{"formula": "interstitial hydrogen close to the interface between SiO2 and GaN(1-100)", "case": "distance to interface 2 = 2.9 Å, in a-SiO2, CN(O) = 1 at q = +1, CN(Ga) = 2 at q = -1", "xc": "HSE06", "remark": "one site in one model; its depth differs with its charge", "net spin polarization N↑ − N↓ in charge state +1 [μB]": 0.00, "H–O bond length, the shortest bond of the H atom, in charge state +1 [Å]": 1.027, "atomic charge of H in the intrinsic atomic orbital basis, charge state +1 [e]": 0.39}
{"formula": "single N atom inserted into amorphous Ta50N32O18", "case": "one supercell, highest-energy transition state of the easiest percolating path, with Ta atoms at 2.01, 2.02 and 2.10 Å", "xc": "r²SCAN", "remark": "a learned potential made the glass; no mode is imaginary here, as the unstable one also moves the host", "lowest of the three local vibrational mode (LVM) frequencies of N in the frozen host [cm^-1]": 265, "median of the three nitrogen vibration frequencies in the frozen-host approximation [cm^-1]": 536, "highest of the three local vibrational mode (LVM) frequencies of N in the frozen host [cm^-1]": 661}
{"formula": "zincblende Si0.5Ge0.5", "sg": "F-43m", "case": "vacancy–B defect pair (Va_Si–B_Ge), an ordered alloy, charge -1, C3v symmetry, atom: the defect's B, with 3 Si as neighbours", "xc": "r²SCAN", "remark": "the ground state's spin is unsure; a nearby empty level may soften the modes too much; another spin is lower in r2SCAN", "largest principal self-force constant with all other atoms frozen [eV/Å²]": 15.6, "self-force constant along the middle principal axis with the rest of the lattice frozen [eV/Å²]": 15.4, "minimum principal value of the onsite force-constant tensor Φ_ii (all other atoms clamped) [eV/Å²]": 4.77}
{"formula": "bare CoSi2(111), ending in a Si-Co-Si trilayer", "case": "Si atom (in Br2Si; bonded to 2 Br, and to Co and Si of the surface) of reacted SiBr4 (split into Br2Si (on Co and Si) and 2 × Br (on Co and Si)), coverage 0.91 per nm²", "xc": "RPBE ΔSCF on r²SCAN+rVV10 geometries", "remark": "not checked against measurements; other products may be lower", "work-function-corrected Si 2p3/2 binding energy shift vs. Si with 4 bonded Br neighbours in SiBr4 vapour (Φ of the adsorbate-free surface added) [eV]": -3.73}
{"formula": "RuAl", "sg": "Pm-3m", "case": "Ga on Ru's site, rich limits set by the pure elements or spontaneous vacancies, ignoring other compounds", "xc": "PBEsol on r²SCAN geometries", "remark": "not checked against measurements", "Ga impurity formation energy in the Ru-rich limit, referenced to bulk Ga [eV]": 0.40, "Ga impurity formation energy in the Al-rich limit, referenced to bulk Ga [eV]": -0.85}
{"formula": "Si diffusion along the Σ5 (210)[001] symmetric tilt grain boundary in fcc Rh", "xc": "RPBE", "remark": "the same calculation in r2SCAN missed its lab check", "segregation energy relative to the most stable site in bulk Rh (negative = favourable) [eV]": -0.88}
{"formula": "ordered Hf0.5Zr0.5O2", "sg": "Pc", "case": "H–Y defect pair (H_i–Y_Hf), polar orthorhombic phase, Hf and Zr in alternate (001) planes, charge -1, spin 1/2, about C1 symmetry, nucleus: O with 1 H at 1.02 Å, 1 Hf at 2.11 Å, 1 Zr at 2.24 Å and 1 Y at 2.38 Å, 3.44 Å from the atom with the most spin", "xc": "DD-PBE0 on HSE06 geometries", "remark": "this charge is never the stable one", "isotropic hyperfine parameter a for ¹⁷O [MHz]": -85.9, "anisotropic ¹⁷O hyperfine coupling constant b (A∥ = a + 2b) [MHz]": -11.4, "¹⁷O quadrupolar coupling constant C_Q [MHz]": -6.20, "spin-up minus spin-down electron count in the atom's Voronoi cell [electrons]": 0.071}
{"formula": "diamond cubic silicon", "case": "H–Se defect pair (H_i–Se_Si), most favourable atomic arrangement for each defect charge", "xc": "DD-r²SCAN", "(1+/0) charge transition level above the VBM [eV]": 1.02, "pressure coefficient of ε(+1/0) − E_V [meV/GPa]": -5, "pressure derivative of the (+1/0) level depth below the conduction-band minimum [meV/GPa]": -12}
{"formula": "gas-phase dissociation NbF4(OtBu)⁺ (in loosely held pieces) → NbF3(OtBu) + F⁺", "xc": "ωB97M-V//ωB97X-D3(BJ)", "remark": "not checked against measurements", "ΔE of dissociation at 0 K [eV]": 13.24}
{"formula": "Pt2YSi2", "sg": "I4/mmm", "xc": "r²SCAN + spin-orbit coupling", "remark": "not checked against measurements; the lattice has imaginary phonons at 295 K in one or more functionals", "a-axis ρ₀λ figure of merit in the constant-mean-free-path approximation [×10⁻¹⁶ Ω m²]": 13.6, "(ρ₀λ)_c, constant mean free path [×10⁻¹⁶ Ω m²]": 10.1, "orientation-averaged ρ₀λ figure of merit in the constant-mean-free-path approximation [×10⁻¹⁶ Ω m²]": 12.2}
{"formula": "gaseous WHEt5", "case": "name: pentaethylhydridotungsten", "xc": "binary-encounter-Bethe (BEB) theory on Hartree-Fock orbitals with an ωB97M-V threshold", "remark": "not checked against measurements", "⟨σ_ion v⟩ for Maxwellian electrons at kT_e = 2 eV [m³/s]": 8.3e-16, "⟨σ_ion v⟩ for Maxwellian electrons at kT_e = 3 eV [m³/s]": 6.6e-15, "⟨σ_ion v⟩ for Maxwellian electrons at kT_e = 5 eV [m³/s]": 4.4e-14, "⟨σ_ion v⟩ for Maxwellian electrons at kT_e = 10 eV [m³/s]": 2.3e-13}
{"formula": "elementary step CH3OH* → CH3* + OH* over Ru(0001) at a (Cp) precoverage of 1.9 per nm²", "case": "surface cell area 1.59 nm²", "xc": "RPBE//rev-vdW-DF2", "E_a,rev (from separately adsorbed products) [eV]": 2.29, "TS energy vs. gas-phase reactant [eV]": 1.92}
{"formula": "nickel (Ni)", "sg": "Fm-3m", "case": "bound vacancy–phosphorus pair, FM order, CN(P–Ni) = 12", "xc": "PBEsol on rescaled RPBE geometries", "remark": "not checked against measurements", "vacancy trapping energy of interstitial phosphorus neglecting zero-point energy (positive when trapping is favorable) [eV]": 4.20, "E_bind of the P interstitial to the vacancy (positive if bound, ZPVE calculated with RPBE) [eV]": 4.25}
{"formula": "interstitial H near the interface of SiO2 on 4H-SiC(1-100)", "case": "5.6 Å into the amorphous SiO2 from interface 2, bonded to 1 O at charge +1, bonded to 1 O at charge -1", "xc": "HISS", "remark": "one site in one model; one charge is only metastable; includes a wider rearrangement of the stack; its rebonding leaves an atom further out short of a bond; involves a charge that breaks a bond of the interface's own; the H stays a proton, with its electrons on the stack's own atoms; not converged with the cell's size; its depth differs with its charge; the same calculation in HSE06 missed its lab check", "E_t − E_v (0/-1), 4H-SiC [eV]": -0.09}
{"formula": "Ta(CH3)2* dissociation to Ta(CH2)(CH3)* + H* over ε-TaN(10-11) with N termination", "xc": "harmonic transition-state theory on optB88-vdW//rev-vdW-DF2", "remark": "the same calculation in rev-vdW-DF2 missed its lab check on barriers", "log10 of the rate constant of the forward reaction in s⁻¹ at 200 °C": 9.4, "log10 of the rate constant of the forward reaction in s⁻¹ at 300 °C": 10.1, "log10 of the rate constant of the forward reaction in s⁻¹ at 400 °C": 10.6, "log10(k_rev/s⁻¹) at 300 °C, per site at unit coverages": 4.2}
{"formula": "(0001) face of beta-Si3N4 carrying 6.0 OH sites and 6.0 NH sites per nm²", "case": "band of the bend of NH bonded to two Si (mixed with the torsion of OH bonded to Si; the lower in wavenumber of 2 such; one mode per cell) at the reacting site before the step O-H* + Hf(NMe2)4 → O-Hf(NMe2)3* + HNMe2, cell area 1.5 nm²", "xc": "PBEsol", "remark": "such values missed their lab check in r2SCAN+rVV10", "vibrational frequency in the harmonic approximation [cm^-1]": 854}
{"formula": "amorphous Ga-Zn mixed oxide with a molar Ga-to-Zn ratio of 2:1", "case": "O atom (neighbours Ga at 1.86 Å (which has 4 O), Ga at 1.89 Å (4 O), Ga at 2.00 Å (4 O); 2.62 Å from the defect) at an O vacancy (charge +1; the missing O was bonded to 2 Ga and 1 Zn; nearest metals Ga at 1.6 Å, Zn at 1.8 Å, Ga at 3.1 Å, Zn at 3.3 Å and Ga at 3.5 Å)", "xc": "LAK on r²SCAN geometries", "remark": "not checked against measurements; a learned potential made the glass; this form is never the stable one in HSE06", "¹⁷O Fermi contact term [MHz]": -84.0, "¹⁷O hyperfine tensor eigenvalue closest to zero [MHz]": -77.0, "¹⁷O hyperfine coupling A_yy (intermediate-magnitude principal value) [MHz]": -77.0, "principal ¹⁷O hyperfine coupling constant of largest magnitude [MHz]": -98.0}
{"formula": "a single P adatom on bare TaC(100)", "xc": "r²SCAN+rVV10", "distance to the closest C atom at the energetically most favorable site [Å]": 1.79, "perpendicular height over the clean surface's highest atom, in the most favorable site [Å]": 1.60, "Bader charge at the most stable site [e]": -0.05, "Hirshfeld spin moment (absolute value) of the adsorbed atom at its global-minimum adsorption site [μB]": 0.00}
{"formula": "near-interface Ge dangling bond (three O neighbours) with an extra H, GeO2 on Ge(001)", "case": "at a depth of 3.6 Å in amorphous GeO2 from interface 2", "xc": "HSE06", "remark": "one site in one model; a lower structure may be missing; not checked against measurements", "E_b (>0 bound) vs. interstitial H at 5.0 Å in a-GeO2, E_F = E_VBM(Ge) [eV]": 1.15, "H binding energy (positive if bound) relative to interstitial H 5.0 Å into amorphous GeO2, Fermi level at the CBM of Ge [eV]": 1.42}
{"formula": "gas-phase formation of Zr(CH3O)3Cl and HCl from Zr(CH3O)2Cl2 and CH3OH by protonolysis", "xc": "transition-state theory with Eckart tunneling on ωB97M-V//ωB97X-D3(BJ)", "remark": "this method missed its lab check on rates", "log₁₀[k_∞(100 °C)/(cm³ molec⁻¹ s⁻¹)]": -16.3, "log₁₀[k_∞(200 °C)/(cm³ molec⁻¹ s⁻¹)]": -15.9, "log₁₀[k_∞(300 °C)/(cm³ molec⁻¹ s⁻¹)]": -15.7, "log₁₀[k_∞(400 °C)/(cm³ molec⁻¹ s⁻¹)]": -15.5}
{"formula": "amorphous Ga-Zn mixed oxide with a molar Ga-to-Zn ratio of 5:1", "case": "Ga atom (bonded to 5 O; 2.95 Å from the defect) at interstitial H (charge -1; as H on metal; nearest metals Ga at 1.6 Å, Zn at 2.2 Å, Zn at 2.8 Å, Ga at 2.9 Å and Ga at 3.0 Å)", "xc": "r²SCAN", "remark": "not checked against measurements; a learned potential made the glass; usually not the lowest form at this charge; without the cell's charged background, about 0.2 eV higher per unit of positive charge; with the core hole its sign may differ", "initial-state chemical shift of the Ga 1s binding energy from its mean in the defect-free film [eV]": -0.08, "initial-state Ga 1s core-level binding energy shift relative to the same atom in the defect-free structure [eV]": 0.05}
{"formula": "α-cristobalite SiO2(101) with 4.9 single silanols per nm²", "case": "band of the antisymmetric deformation of CH3 bonded to Si (6 modes per cell) at the reacting site before the step O-SiMe3* + ZnEt2 → O-ZnEt* + SiMe3Et (earlier: SiMe3(NMe2) binds at O-H and loses NMe2 as HNMe2), 1.6 nm² cell", "xc": "PBEsol", "remark": "not checked against measurements", "I_IR per cell (E ⊥ surface) [km/mol]": 11}
{"formula": "intermediate of the gas-phase ligand exchange MoCp2Cl2 + Al(CH3)3 → Mo(CH3)Cp2Cl + Al(CH3)2Cl", "case": "singlet, whose only reacting bonds are the old Al-C and the new Al-Cl, off the path", "xc": "ωB97X-D3(BJ)", "remark": "spin-contaminated", "Al–Cl distance (bond formed in the reaction) [Å]": 2.30, "Al-Cl Mayer bond order (bond formed by the reaction)": 0.68}
{"formula": "SiH2CH3 adsorbed on Ni/Si-terminated NiSi(111) precovered with 1.9 dmap per nm²", "case": "1.54 nm² cell, dmap: 1-dimethylamino-2-propoxide", "xc": "RPBE//rev-vdW-DF2", "remark": "the same calculation in rev-vdW-DF2 missed its lab check on clean surfaces; the layer has a lower arrangement that the search missed; the clean surface's cell may differ in width", "weakening of adsorption relative to the clean surface (positive if weaker) [eV]": 0.00}